Crystal, Symmetry, Theory, Magnetic moment [μ_B/atom]
strontium nickel fluoride SrNiF5, C2/m, r2SCAN+U, 0.00
sodium nickel oxide Na4NiO4, P-421c, r²SCAN, 0.44
intermetallic SrIrIn4, Pmma, r²SCAN, 0.00
CsMo2F7, P4/mmm, r²SCAN, 0.00
Si2(CN2)N2, Aea2, PBE, 0.00
Sc2PdTe, Fm-3m, PBE, 0.37
NaReO4, F-43m, r²SCAN, 0.00
intermetallic BaPtSn2Bi, I4mm, r²SCAN, 0.00